According to HSE06, interstitial O near the interface of SiO2 on 4H-SiC(1-100) (0.0 Å into the 4H-SiC from interface 2, bonded to 2 Si at charge +1, bonded to 2 Si at charge -2) (remark: one site in one model; shallow levels aren't counted; the defect moves or rebonds away from this site) has a thermodynamically stable charge state with EF at the 4H-SiC valence band maximum of 0.00 e and a q(EF = EC), 4H-SiC of -2 e.